DFT results

According to r2SCAN, HfMoCN (11-20) (P3m1) (8.9 Å film) has a density of states within about 0.2 eV of the Fermi energy of 0.545 states/eV per atom.
At the MACE-MPA-0+D3(BJ) (machine-learned potential) level, Cd3ZnTeSSe2 (Cm) shows an arithmetic mean of the Voigt and Reuss shear moduli of 14.20 GPa, a Young's modulus (Voigt–Reuss–Hill average) of 38.89 GPa, a max. Γ phonon freq. (computed cell) of 264.1 cm^-1 and a formation energy referenced to the Cmm2 phases of Cd3ZnS2Se2 and Cd3ZnTe2Se2 of 11.57 meV atom⁻¹.
According to LDA, NiAs-type chromium antimonide has a density of states within about 0.4 eV of the Fermi energy of 0.568 states/eV per atom, an electron spin polarization in an energy window around EF of 39.24 % and a maximum site-projected spin moment of 3.199 μ_B. When CrSb (P63/mmc) is measured, the ordered moment is 2.7 μB (B8_1 (NiAs type), for Cr, given as 2S, below Neel point, neutron diffraction).
According to PBE, the (100) surface of rutile SnO2 (P42/mnm) (7.3 Å film) has an E_vac − E_VBM of 7.97 eV. As measured, SnO2 (P42/mnm) has an ionisation energy of 7.9 eV.
At the r2SCAN level, the (100) surface of InAl2SbAs2 (Imm2) (10.5 Å film) shows an electron affinity χ of 4.24 eV.
According to PBEsol, the neutral Ge_i defect in Ba5Ge3 (P4/ncc) (32-atom cell) has a maximum host-atom displacement of 1.103 angstrom.
According to LDA, the (001) surface of rock-salt CaO (Fm-3m) (14.2 Å film) has an average nearest-neighbor distance of 2.327 angstrom, a height difference between the highest and lowest nuclei in the film of 11.74 angstrom and a smallest interatomic separation of 2.306 angstrom.
According to non-SCC DFTB (tight binding), Si2CN4 (100) (Aea2) (11.0 Å film) has a surface formation energy of 0.61 J/m².
According to PET-OMat-S (machine-learned potential), Mn substituting for Al in AlTlS2 (P63/mmc) (1 in 8) has a ΔE_sub of 1.23 eV.
According to PBEsol+D3, CsGaS2-mC16 (001) (8.3 Å film) (remark: doubtful: it includes the strain energy of another functional's geometry) has a surface formation energy of 0.55 J/m².
According to rev-vdW-DF2, WMoSe2Te2 (P-6m2) has a calculated largest energy gap near the Fermi level of 0.686 eV and a calculated HOMO-LUMO energy gap ΔEHL of 0.686 eV.
At the PET-MAD-S 1.6+D3(BJ) (machine-learned potential) level, a sheet of LaI3 (R-3) (1 layer) shows an energy of cleavage of 0.17 J/m².